First-principles data

DFT-r2SCAN run on amorphous In-Ga-Zn-O (In:Ga:Zn = 3:2:1), In atom (bonded to 6 O at 2.13 to 2.42 Å), pristine, quenched model 6 (remark: such values missed their lab check, which had only other elements; a learned potential made the glass) finished: indium-115 quadrupolar coupling C_Q = -107 MHz, asymmetry parameter η of the electric field gradient tensor = 0.71
DFT-r2SCAN run on amorphous In-Ga-Zn-O (In:Ga:Zn = 2:3:1), In atom (bonded to 6 O; 3.90 Å from the defect) at an O vacancy holding one H (charge -1; as H on metal; the missing O was bonded to 2 In, 1 Ga and 1 Zn; nearest metals In at 1.7 Å, Zn at 2.2 Å, Ga at 2.3 Å, In at 3.1 Å and Ga at 3.4 Å) (remark: such values missed their lab check, which had only other elements; a learned potential made the glass; it may ionize in a larger cell; metals trap two of the electrons, and in HSE06 such forms are almost never as stable as charge +1; the sign means little, as η is near 1) finished: indium-115 quadrupolar coupling C_Q = 95 MHz, asymmetry parameter η of the electric field gradient tensor = 0.93
HSE06 on r²SCAN geometries run on amorphous In-Ga-Zn-O (In:Ga:Zn = 4:1:1), In atom (bonded to 6 O; 2.99 Å from the defect) at interstitial H (charge -1; as a hydroxyl; nearest metals In at 2.5 Å, In at 2.5 Å, Zn at 2.5 Å, In at 2.8 Å and In at 3.0 Å) (remark: such values missed their lab check, which had only other elements; a learned potential made the glass; metals trap two of the electrons, and in HSE06 such forms are almost never as stable as charge +1; includes a lasting rearrangement of the glass; the sign means little, as η is near 1) finished: indium-115 quadrupolar coupling C_Q = -114 MHz
LAK on r²SCAN geometries run on non-crystalline In-Zn oxide of metal composition In:Zn = 1:3, In atom (bonded to 6 O; 3.85 Å from the defect) at an O vacancy holding one H (charge -1; as H on metal; the missing O was bonded to 1 In and 3 Zn; nearest metals Zn at 1.9 Å, Zn at 2.1 Å, Zn at 2.1 Å, In at 2.2 Å and Zn at 3.1 Å) (remark: such values missed their lab check, which had only other elements; a learned potential made the glass; it may ionize in a larger cell; metals trap two of the electrons, and in HSE06 such forms are almost never as stable as charge +1) finished: indium-115 quadrupolar coupling C_Q = -211 MHz
HSE06 on r²SCAN geometries run on amorphous In-Ga oxide (In:Ga = 3:1), In atom (bonded to 6 O; 3.60 Å from the defect) at an O vacancy with one H 2.6 Å away (charge -1; as H on metal; the missing O was bonded to 3 In; the metals nearest to the vacant site are In at 1.6 Å, In at 2.2 Å, In at 2.5 Å, In at 2.8 Å and Ga at 3.0 Å) (remark: such values missed their lab check, which had only other elements; a learned potential made the glass; it may ionize in a larger cell; metals trap two of the electrons, and in HSE06 such forms are almost never as stable as charge +1) finished: indium-115 quadrupolar coupling C_Q = -186 MHz
HSE06 on r²SCAN geometries run on amorphous In-Ga-Zn oxide (In:Ga:Zn = 3:1:1), In atom (bonded to 6 O; to 5 O without the defect; 2.45 Å from the defect) at interstitial H (charge -1; as a hydroxyl; nearest metals Zn at 2.3 Å, In at 2.4 Å, In at 2.5 Å, In at 3.0 Å and In at 3.2 Å) (remark: such values missed their lab check, which had only other elements; a learned potential made the glass; it may ionize in a larger cell; metals trap two of the electrons, and in HSE06 such forms are almost never as stable as charge +1) finished: indium-115 quadrupolar coupling C_Q = -249 MHz
HSE06 on r²SCAN geometries run on non-crystalline In-Zn oxide of metal composition In:Zn = 2:1, In atom (bonded to 6 O at 2.09 to 2.34 Å), pristine, quenched model 6 (remark: such values missed their lab check, which had only other elements; a learned potential made the glass) finished: indium-115 quadrupolar coupling C_Q = -154 MHz
DFT-r2SCAN run on non-crystalline In-Ga oxide of metal composition In:Ga = 1:2, In atom (bonded to 5 O; to 6 O without the defect; 3.21 Å from the defect) at an O vacancy (charge +2; the missing O was bonded to 3 Ga; nearest metals Ga at 2.1 Å, Ga at 2.4 Å, Ga at 2.5 Å, In at 3.2 Å and Ga at 3.3 Å) (remark: such values missed their lab check, which had only other elements; a learned potential made the glass) finished: indium-115 quadrupolar coupling C_Q = -369 MHz, asymmetry parameter η of the electric field gradient tensor = 0.58